Relaxed structures from a DFT study of the reaction SiH2Cl2* → SiHCl2* + H* on Si-terminated PtSi(011) (axes b < a < c) precovered with 3.8 CH2CHCH2 per nm²

They can include metastable forms and reference structures, such as a clean host or a free molecule. Learned potentials proposed many of the starting structures, and made any amorphous part.

A slab (C18H30Pt48Si48), relaxed in rev-vdW-DF2 with the first 48 atoms held:
144
Lattice="13.2958 0 0 -5.9615 11.8844 0 0 0 27.5" pbc="T T F"
Si 6.135 1.099 6
Si 12.101 1.52 6
Si 1.321 4.07 6
Si 7.286 4.491 6
Si -3.494 7.041 6
Si 2.472 7.462 6
Si 4.988 10.012 6
Si -2.342 10.433 6
Pt 3.877 0.831 6.859
Pt 8.06 2.352 6.859
Pt -0.938 3.802 6.859
Pt 3.245 5.323 6.859
Pt 7.544 6.773 6.859
Pt -1.569 8.294 6.859
Pt 2.729 9.744 6.859
Pt 6.912 11.265 6.859
Pt 10.164 0.376 7.21
Pt 1.167 1.826 7.21
Pt 5.35 3.347 7.21
Pt 9.648 4.797 7.21
Pt 0.535 6.318 7.21
Pt 4.834 7.768 7.21
Pt -4.279 9.289 7.21
Pt 0.019 10.739 7.21
Si 7.906 0.108 8.069
Si 10.422 2.658 8.069
Si 3.091 3.079 8.069
Si 5.607 5.629 8.069
Si -1.723 6.051 8.069
Si 0.793 8.601 8.069
Si 6.758 9.022 8.069
Si -4.021 11.572 8.069
Si 4.608 0.151 9.099
Si 7.124 2.701 9.099
Si -0.206 3.122 9.099
Si 2.31 5.672 9.099
Si 8.275 6.093 9.099
Si -2.505 8.643 9.099
Si 3.461 9.065 9.099
Si 5.977 11.615 9.099
Pt 0.567 0.984 9.958
Pt 4.866 2.433 9.958
Pt 9.049 3.955 9.958
Pt 0.051 5.405 9.958
Pt 4.234 6.926 9.958
Pt 8.533 8.376 9.958
Pt -0.58 9.897 9.958
Pt 3.719 11.347 9.958
Pt -2.692 6.403 10.247
Pt 6.937 0.469 10.279
Pt 11.181 1.955 10.255
Pt 2.121 3.436 10.278
Pt 6.364 4.925 10.255
Pt 1.549 7.904 10.259
Pt 5.792 9.379 10.253
Pt -3.265 10.876 10.253
Si 2.85 1.295 11.081
Si 8.938 1.642 11.085
Si -1.942 4.251 11.086
Si 4.125 4.608 11.081
Si 6.534 7.226 11.088
Si -0.706 7.593 11.081
Si 1.703 10.21 11.084
Si 7.774 10.572 11.093
Si -0.43 1.176 12.313
Si 5.524 1.615 12.293
Si 8.028 4.142 12.298
Si 0.722 4.557 12.277
Si 3.226 7.1 12.288
Si 9.19 7.544 12.274
Si -1.562 10.081 12.293
Si 4.36 10.541 12.291
Pt 10.518 0.977 13.035
Pt 5.703 3.931 13.042
Pt 10.027 5.326 12.974
Pt 0.897 6.882 13.01
Pt 5.198 8.306 12.99
Pt -3.918 9.87 12.987
Pt 3.596 0.387 13.148
Pt 1.549 2.358 13.104
Pt 0.398 11.286 13.103
Pt 7.814 1.857 13.173
Pt -1.218 3.37 13.205
Pt 3.009 4.812 13.171
Pt 7.251 6.34 13.198
Pt -1.825 7.783 13.204
Pt 2.433 9.301 13.156
Pt 6.638 10.762 13.214
Si 1.337 0.101 14.098
Si 3.821 2.686 14.133
Si 9.781 3.122 14.108
Si -0.971 5.661 14.085
Si 4.962 6.086 14.106
Si 7.505 8.637 14.075
Si 0.179 9.018 14.096
Si 2.676 11.619 14.115
C -1.638 7.663 15.525
C 6.867 10.637 15.536
H -2.682 7.832 15.812
C -0.692 8.82 15.797
H 5.828 10.816 15.826
C -5.474 11.783 15.801
H 7.372 4.096 15.876
C -1.122 6.273 15.878
C 7.367 9.241 15.875
H 5.074 0.431 15.956
H -0.057 0.838 15.993
C 4.228 2.458 15.999
C 9.427 3.328 15.984
C 4.653 6.222 15.994
H 2.464 6.469 15.992
H -1.256 9.753 15.966
H 3.467 10.312 16.031
C 3.066 11.34 15.976
H 5.206 2.955 16.136
H 9.829 0.152 16.278
H 9.128 2.32 16.317
C 8.357 4.313 16.307
H 4.654 5.174 16.342
H -1.87 5.682 16.425
H -0.175 6.277 16.439
H 5.531 6.718 16.44
C 3.389 6.902 16.395
H 6.611 8.656 16.42
H 8.314 9.23 16.437
C 4.313 1.041 16.456
H 10.381 3.583 16.476
H 3.472 3.02 16.574
H -0.011 8.647 16.648
H 1.007 10.847 16.576
H -4.765 11.598 16.624
C 1.855 11.492 16.831
C 8.512 5.423 17.038
H 7.678 6.101 17.223
C 3.316 7.985 17.177
C 3.556 0.496 17.415
H 2.36 8.441 17.439
H 9.472 5.69 17.488
H 4.213 8.451 17.597
H -2.287 11.335 17.71
C 7.677 0.471 17.843
H 2.8 1.079 17.948
H 8.49 1.135 18.149
H 6.744 0.542 18.402
